r2SCAN+rVV10 gives monoclinic Al2SeS2 (C2/m) an exfoliation energy normalised by in-plane area of 15.6 meV Å⁻², an E_exfoliation of 34 meV per atom, a single-layer ionization energy (IE) of 6.19 eV and an electron affinity E_EA of the free-standing monolayer of 3.59 eV. RPA+ on HSE06's orbitals predicts that Ag migration by the interstitial mechanism in C (diamond-cubic, charge +1) (remark: r2SCAN's value in the smaller cell, where this and the later corrections are taken, differs from the larger cell's by 0.36 eV; HSE06's own value at that k-point differs by 0.35 eV from that with the cell's usual sampling, so the defect's levels disperse or its state differs) has a migration energy barrier for 3D percolation of 3.58 eV. r²SCAN gives a rhombohedral Sc4AgGaAl2(10-11) slab (R-3m) (top layer half a layer of Ag, then Sc) a surface relaxation Δz of the outer Ag atoms (relative to the slab center, outward positive) of -0.20 Å. HSE06 gives the (011) surface of Cs2Li3GaO4 (Ibam) (ending in Li over O, from the bulk band edges) an ionization potential of 4.20 eV.